First-principles data

compound, case, functional, remark, result
reaction Ni(tmeda)Cl* → NiCl* + tmeda* on Ni/Si-terminated NiSi(111), tmeda: tetramethylethylenediamine, harmonic transition-state theory on rev-vdW-DF2, this method missed its lab check on barriers, "log10 of the forward rate constant in s⁻¹ (200 °C) 8.9; log10 of the forward rate constant in s⁻¹ (300 °C) 9.8; log10 of the forward rate constant in s⁻¹ (400 °C) 10.4; log10 of the backward rate constant in s⁻¹ (300 °C, per site at unit coverages) 7.4"
elementary step CH3CH(CH3)NH2* + * → CH3C(CH3)NH2* + H* on Rh(111), -, harmonic transition-state theory on RPBE//rev-vdW-DF2, -, "log10 of the forward rate constant in s⁻¹ (200 °C) 2.0; log10 of the forward rate constant in s⁻¹ (300 °C) 3.9; log10 of the forward rate constant in s⁻¹ (400 °C) 5.2; log10 of the backward rate constant in s⁻¹ (300 °C, per site at unit coverages) 6.1; log10 of the reaction probability per collision from the gas (300 °C) -9.6"
reaction SiOCH(CH3)2* → CH3CH(CH3)O* + Si* on Si-terminated C54-TiSi2(111), -, harmonic transition-state theory on optB88-vdW//rev-vdW-DF2, the same calculation in rev-vdW-DF2 missed its lab check on barriers, log10 of the forward rate constant in s⁻¹ (200 °C) 3.4; log10 of the forward rate constant in s⁻¹ (300 °C) 4.9; log10 of the forward rate constant in s⁻¹ (400 °C) 6.0
reaction MoOCl4* + Si* → MoOCl3* + SiCl* on Mo/Si-terminated tetragonal MoSi2(110), -, harmonic transition-state theory on optB88-vdW//rev-vdW-DF2, "the same calculation in rev-vdW-DF2 missed its lab check on barriers; the barrier may be too low, as DFT didn't follow the whole path", "log10 of the forward rate constant in s⁻¹ (200 °C, per site at unit coverages) 3.3; log10 of the forward rate constant in s⁻¹ (300 °C, per site at unit coverages) 4.9; log10 of the forward rate constant in s⁻¹ (400 °C, per site at unit coverages) 6.0; log10 of the backward rate constant in s⁻¹ (300 °C, per site at unit coverages) 1.7"
elementary step CH2C(O)CHCCH* + * → CH2CCHCCH* + O* on Mo(110), -, harmonic transition-state theory on r2SCAN+rVV10//rev-vdW-DF2, the same calculation in rev-vdW-DF2 missed its lab check on barriers, "log10 of the forward rate constant in s⁻¹ (200 °C) 5.4; log10 of the forward rate constant in s⁻¹ (300 °C) 6.7; log10 of the forward rate constant in s⁻¹ (400 °C) 7.7; log10 of the backward rate constant in s⁻¹ (300 °C, per site at unit coverages) -7.0"
surface reaction SiCl3F* → SiCl2F* + Cl* on the Si-terminated PtSi(011) surface (axes b < a < c), -, harmonic transition-state theory on optB88-vdW//rev-vdW-DF2, the same calculation in rev-vdW-DF2 missed its lab check on barriers, "log10 of the forward rate constant in s⁻¹ (200 °C) 7.6; log10 of the forward rate constant in s⁻¹ (300 °C) 8.4; log10 of the forward rate constant in s⁻¹ (400 °C) 9.0; log10 of the backward rate constant in s⁻¹ (300 °C, per site at unit coverages) -3.1; log10 of the reaction probability per collision from the gas (300 °C) -3.7"
elementary step CH2CH* → C2H2* + H* at the Al/Ni-terminated (110) surface of NiAl, -, harmonic transition-state theory on optB88-vdW//rev-vdW-DF2, the same calculation in rev-vdW-DF2 missed its lab check on barriers, "log10 of the forward rate constant in s⁻¹ (200 °C) 7.6; log10 of the forward rate constant in s⁻¹ (300 °C) 8.5; log10 of the forward rate constant in s⁻¹ (400 °C) 9.2; log10 of the backward rate constant in s⁻¹ (300 °C, per site at unit coverages) 5.4"
the reaction Al(CH3O)Cl2* → AlCl2* + CH3O* on Al-terminated Al3Ta(110), -, harmonic transition-state theory on r2SCAN+rVV10//rev-vdW-DF2, the same calculation in rev-vdW-DF2 missed its lab check on barriers, "log10 of the forward rate constant in s⁻¹ (200 °C) 1.8; log10 of the forward rate constant in s⁻¹ (300 °C) 3.7; log10 of the forward rate constant in s⁻¹ (400 °C) 5.1; log10 of the backward rate constant in s⁻¹ (300 °C, per site at unit coverages) 11.0; log10 of the reaction probability per collision from the gas (300 °C) 0.0"
elementary step CH3CHCHC(CH3)O* + * → CH3CCHC(CH3)O* + H* on RuAl(100) with Al termination, -, harmonic transition-state theory on rev-vdW-DF2, this method missed its lab check on barriers, "log10 of the forward rate constant in s⁻¹ (200 °C) 0.3; log10 of the forward rate constant in s⁻¹ (300 °C) 2.7; log10 of the forward rate constant in s⁻¹ (400 °C) 4.3; log10 of the backward rate constant in s⁻¹ (300 °C, per site at unit coverages) 9.5; log10 of the reaction probability per collision from the gas (300 °C) 0.0"
Mo(NH2)Cl4* decomposition to Mo(NH)Cl4* + H* over Mo/N-terminated β-Mo2N(001), -, harmonic transition-state theory on optB88-vdW//rev-vdW-DF2, the same calculation in rev-vdW-DF2 missed its lab check on barriers, "log10 of the forward rate constant in s⁻¹ (200 °C) 0.8; log10 of the forward rate constant in s⁻¹ (300 °C) 3.0; log10 of the forward rate constant in s⁻¹ (400 °C) 4.5; log10 of the backward rate constant in s⁻¹ (300 °C, per site at unit coverages) 1.8"
the reaction CpH* → (Cp)* + H* on Ru(10-15), -, harmonic transition-state theory on r2SCAN+rVV10//rev-vdW-DF2, the same calculation in rev-vdW-DF2 missed its lab check on barriers, "log10 of the forward rate constant in s⁻¹ (200 °C) 9.1; log10 of the forward rate constant in s⁻¹ (300 °C) 9.7; log10 of the forward rate constant in s⁻¹ (400 °C) 10.2; log10 of the backward rate constant in s⁻¹ (300 °C, per site at unit coverages) 3.5; log10 of the reaction probability per collision from the gas (300 °C) 0.0"
elementary step WBr2* + * → WBr* + Br* on W(110), -, harmonic transition-state theory on optB88-vdW//rev-vdW-DF2, the same calculation in rev-vdW-DF2 missed its lab check on barriers, "log10 of the forward rate constant in s⁻¹ (200 °C) 7.5; log10 of the forward rate constant in s⁻¹ (300 °C) 8.4; log10 of the forward rate constant in s⁻¹ (400 °C) 9.1; log10 of the backward rate constant in s⁻¹ (300 °C, per site at unit coverages) 8.7"